First-principles data

Task: estimate the r2SCAN-D4//ωB97X-D3(BJ) result for the gas-phase dissociation Br2 → Br + Br (parent molecule: bromine) (remark: not checked against measurements).
Answer: bond cleavage energy at 0 K 1.99 eV

Q: What does CCSD(T)//ωB97X-D3(BJ) give for the gas-phase dissociation GeMe(OH)2 → Ge(OH)2 + CH3 (remark: not checked against measurements)?
A: The bond cleavage energy at 0 K is 0.96 eV.

Q: What does PBE0-D3(BJ)//ωB97X-D3(BJ) give for the gas-phase dissociation AlH(NEtMe) → AlH + NEtMe (remark: not checked against measurements)?
A: The bond cleavage energy at 0 K is 2.49 eV.

Q: What does B2GP-PLYP-D3(BJ)//ωB97X-D3(BJ) give for the gas-phase dissociation SiH3(NiPr2) → SiH3 + NiPr2 (remark: not checked against measurements)?
A: The bond cleavage energy at 0 K is 3.73 eV.

Q: What does ωB97M-V//ωB97X-D3(BJ) give for the gas-phase dissociation Hf(NMe2)3(NEtMe) → Hf(NMe2)3 + NEtMe (remark: not checked against measurements)?
A: The bond cleavage energy at 0 K is 4.17 eV.

Task: estimate the ωB97M-V//ωB97X-D3(BJ) result for the gas-phase dissociation SiH3(Me-amd) → SiH3 + Me-amd (Me-amd: N,N'-dimethylacetamidinato) (remark: not checked against measurements).
Answer: bond cleavage energy at 0 K 3.95 eV

Q: What does r2SCAN-D4//ωB97X-D3(BJ) give for the gas-phase dissociation Pt(PMe3) → Pt + PMe3 (remark: not checked against measurements; includes a large, rough spin-orbit shift; a ground state's spin is unsure)?
A: The bond cleavage energy at 0 K is 3.51 eV.

Task: estimate the B2GP-PLYP-D3(BJ)//ωB97X-D3(BJ) result for the gas-phase dissociation GaH2(NMe2) → GaH2 + NMe2 (remark: not checked against measurements).
Answer: bond cleavage energy at 0 K 3.52 eV

Task: estimate the PBE0-D3(BJ)//ωB97X-D3(BJ) result for the gas-phase dissociation AcOnBu → CH3CH2CH2CH2OCO + CH3 (parent molecule: butyl acetate) (remark: not checked against measurements).
Answer: bond cleavage energy at 0 K 3.93 eV

Task: estimate the r2SCAN-D4//ωB97X-D3(BJ) result for the gas-phase dissociation MoCl4(PMe3)2 → MoCl3(PMe3)2 + Cl (remark: not checked against measurements).
Answer: bond cleavage energy at 0 K 3.35 eV

Q: What does PBE0-D3(BJ)//ωB97X-D3(BJ) give for the gas-phase dissociation NHBr2 → NHBr + Br (remark: not checked against measurements)?
A: The bond cleavage energy at 0 K is 1.59 eV.

Task: estimate the PBE0-D3(BJ)//ωB97X-D3(BJ) result for Cl atom loss from gaseous MgClBr to form MgBr (remark: not checked against measurements).
Answer: bond cleavage energy at 0 K 4.58 eV